Simulation summary

bare Mo(110) versus 4H-SiC(0001), with one OH on each top Si atom, initial uptake of MoO2Cl2 after the inhibitor aniline (100 Pa; a full layer wherever it stays), precursor pressure at the surface 10 Pa by transition-state theory on r²SCAN+rVV10 (no better than guessing on published processes) (remark: this method missed its lab check on sticking probabilities; first steps on ideal surfaces, not a film's selectivity; the limits are for a further step that takes 1 s or no time; this approach missed its lab check on selectivity; uptake on Mo(110) may be too high; uptake on hydroxylated SiC is rough) → lower limit of log10(uptake rate on Mo(110) / uptake rate on hydroxylated SiC) at 250 °C 0.9, lower limit of log10(uptake rate on Mo(110) / uptake rate on hydroxylated SiC) at 400 °C -1.4, lower limit of log10(uptake rate on Mo(110) / uptake rate on hydroxylated SiC) at 550 °C -0.9, upper limit of log10 of the uptake rate on Mo(110) over that on hydroxylated SiC at 250 °C 8.4, upper limit of log10 of the uptake rate on Mo(110) over that on hydroxylated SiC at 400 °C 7.8, upper limit of log10 of the uptake rate on Mo(110) over that on hydroxylated SiC at 550 °C 7.3